DFT results

crystal & symmetry & system & method & mean electron mass [m_e] \\
\hline
Pb2LaNbO6 & C2/m & +0.5% biaxial strain in the (010) plane & PBE & 0.37 \\